Simulation summary

SevenNet-l3i5+D3(BJ) (machine-learned potential) gives hexagonal SrLiAs [P63/mmc, No. 194] a bulk modulus B of 45 GPa.
PET-MAD-S 1.6 (machine-learned potential) gives cubic AlZnMgCa [F-43m, No. 216] (at 1.5 GPa) a V/N of 20 Å³/atom.
r²SCAN predicts that fluorite-type lutetium dihydride [Fm-3m, No. 225] has an electron-phonon coupling constant λ of 0.333 and an electron mean free path λ (300 K) of 9.991 nm.
HSE predicts that K2TlAsF6 [R3] has a theoretical min. direct gap of 5.745 eV.
WC gives tetragonal NiRhLaP2 [I-4m2, No. 119] a mean density of states in a window of roughly ±0.2 eV centred on EF of 0.764 states/eV per atom.
r²SCAN gives trigonal In4AsSb3 [P3m1, No. 156] a mean density of states in a window of roughly ±0.2 eV centred on EF of 0.029 states/eV per atom.
HSE gives orthorhombic Al3As2Sb [Imm2, No. 44] (remark: doubtful) an orientationally averaged effective hole mass (harmonic average) of 0.248 m_e.
optB88-vdW predicts that Rb2InGaH4 [Amm2] has a V/N of 22 Å³/atom.
r2SCAN+D3(BJ) gives beta-indium monoselenide (-1% uniaxial strain along [1-100]) a strain energy of 0.563 meV per atom and a uniaxial tensile stress (negative in compression) of -0.608 GPa.
MACE-MPA-0 (machine-learned potential) predicts that NaBi2 [Fd-3m] has a V/N of 34 Å³/atom.
AM05 predicts that tetragonal Sn4ZnSeTe4 [I4mm, No. 107] has a theoretical VBM–CBM gap of 0.0 eV.
SevenNet-l3i5+D3(BJ) (machine-learned potential) predicts that Bi4As2Se3 [P-3m1] (-2% uniaxial strain along [1-100]) has a lowest zone-center optical phonon frequency (negative if imaginary) of 29.24 cm^-1.